Simulation summary

| compound | case | functional | remark | smallest bonded Co–Si distance [Å] | longest Co-Si bond distance [Å] | Co–Cl(ads) bond length [Å] |
|---|---|---|---|---|---|---|
| bare CoSi2(111), ending in a Si-Co-Si trilayer | surface Co atom (bonded to 7 Si, and to Cl of the adsorbate; 0.5 Å below the adsorbate-free surface's top heavy atom) beside reacted SiH2Cl2 (split into ClH2Si (on Co and Si) and Cl (on Co and Si)), coverage 0.91 per nm² | r²SCAN+rVV10 | other products may be lower | 2.28 | 2.37 | 2.36 |